Calculated properties

Formula  Symmetry  Case  Theory  Height above the unrelaxed step edge [Å]  Offset from the unrelaxed step edge towards the lower terrace [Å]  Shortest Ru-Cu distance [Å]
Cu  Fm-3m  ruthenium impurity atom on the (111) facet, Ru dopant occupying a step-edge Cu lattice site, one dopant per 7.6 Å step length, non-reconstructed (332) vicinal slab, 11.7 Å terraces, close-packed B-step with a triangular microfacet  PBEsol  -0.10  -0.09  2.44